{"formula": "LaYCu2O2Te2", "sg": "P4mm", "xc": "SG4", "calculated largest E_g near the Fermi energy [eV]": 1.207, "calculated E_LUMO − E_HOMO [eV]": 1.207}
{"formula": "AuI", "sg": "Cmme", "case": "Te substituting for I, 1 in 16", "xc": "DFT (LDA)", "remark": "doubtful: the moment doesn't fit the electron count, so bands are partly filled on this k-mesh", "calculated largest E_g near the Fermi energy [eV]": 1.135, "calculated E_LUMO − E_HOMO [eV]": 0.000}
{"formula": "Pb6SnS7", "sg": "Immm", "case": "Cl replacing S (site 4 of 4), substitution level 1/14", "xc": "hybrid DFT (HSE06)", "calculated largest E_g near the Fermi energy [eV]": 0.652, "calculated E_LUMO − E_HOMO [eV]": 0.000}
{"formula": "MgHfO3 (magnesium hafnate)", "sg": "R-3", "xc": "DFT-PBEsol", "calculated largest E_g near the Fermi energy [eV]": 5.007, "calculated E_LUMO − E_HOMO [eV]": 5.007}
{"formula": "zircon-type bismuth orthovanadate", "case": "Cr replacing vanadium, substitution level 1/6", "xc": "r²SCANh", "calculated largest E_g near the Fermi energy [eV]": 1.340, "calculated E_LUMO − E_HOMO [eV]": 1.340, "net spin magnetic moment per cell [Bohr magnetons]": 1, "maximum local spin moment [Bohr magnetons]": 0.947}
{"formula": "SnGe12Si3", "sg": "Pm", "case": "Al replacing Ge (site 9 of 12), substitution level 1/24", "xc": "DFT (r2SCAN)", "calculated largest E_g near the Fermi energy [eV]": 0.212, "calculated E_LUMO − E_HOMO [eV]": 0.000}
{"formula": "Cd2HgZn2S5", "sg": "Cm", "case": "neutral Zn monovacancy (site 2 of 2), periodic cell with 30 atoms", "xc": "DFT (r2SCAN)", "remark": "doubtful: the moment doesn't fit the electron count, so bands are partly filled on this k-mesh", "calculated largest E_g near the Fermi energy [eV]": 1.416, "calculated E_LUMO − E_HOMO [eV]": 0.000}
{"formula": "K4Ag2SbBi", "sg": "Amm2", "case": "neutral Sb monovacancy, periodic cell with 32 atoms", "xc": "HLE16", "remark": "doubtful", "calculated largest E_g near the Fermi energy [eV]": 0.317}
{"formula": "Pb3CdSSe3", "sg": "P1", "xc": "TASK", "calculated largest E_g near the Fermi energy [eV]": 1.795, "calculated E_LUMO − E_HOMO [eV]": 1.795}
{"formula": "SrSiO3 (strontium metasilicate)", "sg": "Pm-3m", "case": "Zn replacing Si, substitution level 1/8", "xc": "hybrid DFT (HSE06)", "remark": "doubtful: the moment doesn't fit the electron count, so bands are partly filled on this k-mesh", "calculated largest E_g near the Fermi energy [eV]": 5.045, "calculated E_LUMO − E_HOMO [eV]": 0.000, "net spin magnetic moment per cell [Bohr magnetons]": 0.500, "maximum local spin moment [Bohr magnetons]": 0.064}
{"formula": "perovskite zinc metagermanate", "sg": "Pnma", "case": "Ag replacing Ge, substitution level 1/8", "xc": "hybrid DFT (HSE06)", "calculated largest E_g near the Fermi energy [eV]": 1.574, "calculated E_LUMO − E_HOMO [eV]": 1.569, "net spin magnetic moment per cell [Bohr magnetons]": 1, "maximum local spin moment [Bohr magnetons]": 0.328}
{"formula": "scheelite-type SrMoO4", "sg": "I41/a", "case": "Cu substituting for Mo, 1 in 4", "xc": "CAM-B3LYP", "remark": "doubtful", "calculated largest E_g near the Fermi energy [eV]": 5.624}